Computed values

At the r2SCAN meta-GGA level, Fe substituting for vanadium in Nb2 V1 W1 (P4/mmm, tetragonal) (1 out of 8) (remark: not the ground state; doubtful) shows a lattice constant a of 4.512 Å, a lattice constant c of 3.189 Å, a mean distance from the doped site to its 8 nearest neighbours of 2.731 Å and a change in volume per atom of -0.620 %.
According to r2SCAN meta-GGA, Mo substituting for W (next to 8 V and 6 W) in TaV2W3 (P4/mmm) (1 in 12) has a lattice constant a of 3.122 Å, a lattice constant c of 9.375 Å, a mean distance from the doped site to its 14 nearest neighbours of 2.855 Å and a change in volume per atom of -0.038 %.
According to r2SCAN meta-GGA, Au1 Cu1 In1 (I4/mmm, tetragonal) has a lattice constant a of 3.960 Å, a lattice constant c of 13.62 Å, a density of 11.68 g/cm³, a mean distance to the nearest neighbour of 2.694 Å and a shortest distance between two atoms of 2.642 Å.
At the HSE06 hybrid DFT level, O substituting for Cl in PbFCl-type CaHCl (1 out of 16) shows a lattice constant a of 3.773 Å, a lattice constant c of 7.073 Å, a mean distance from the doped site to its 9 nearest neighbours of 2.709 Å and a change in volume per atom of -1.145 %.